DFT results

r2SCAN+rVV10 run on antiparallel bilayer of SnSe2 with its upper layer shifted 1/6 of the cell's long diagonal from AbC CbA stacking, under a vertical pressure of 2 GPa, sites lettered from the bottom, anions in capitals, AbC AcB is at 1/3 (remark: not checked against measurements) finished: energy (enthalpy) relative to AbC AcB stacking = 126.75 meV per unit cell, interlayer spacing between the facing atomic planes = 3.228 Å, electrostatic potential step (vacuum above minus below) = 15.7 mV
rev-vdW-DF2 run on bilayer HfS2 in the antiparallel AbC CbA configuration, under 1 GPa of vertical compressive stress, atomic planes lettered upward, capitals mark anions (remark: not checked against measurements; sensitive to the choice of valence shells) finished: energy (enthalpy) relative to AbC AcB stacking = 91.36 meV per unit cell, interlayer spacing between the facing atomic planes = 3.341 Å